First-principles data

Task: estimate the DFT (r2SCAN) result for orthorhombic La₃Zn₂In [Cmmm].
Answer: CIELAB lightness 82, a* -3, b* coordinate in CIELAB colour space 1 and C* 3

Task: estimate the DFT (r2SCAN) result for Ba3Zn2Si4 [C2/m].
Answer: Ba 5d PDOS at EF (states/eV/Ba atom) 0.42, Zn 3d PDOS at EF (states/eV/Zn atom) 0.005 and Si 3p PDOS at EF (states/eV/Si atom) 0.15